First-principles data

When NiRuCu₂ (I4/mmm) is calculated with MACE-MPA-0 (machine-learned potential), the modulus of rigidity (Hill average) is 63.44 GPa, the modulus of elasticity (Hill average) is 170.8 GPa, the second-order elastic constant C11 is 222.9 GPa, the second-order elastic constant C12 is 178.2 GPa, the second-order elastic constant C13 is 158.4 GPa and the second-order elastic constant C33 is 226.2 GPa.

When NiAs-type NiBi is calculated with r2SCAN+rVV10, the DOS within ~0.2 eV of E_F is 0.595 states/eV per atom and the mean carrier speed at the Fermi energy is 6.330 10⁵ m/s.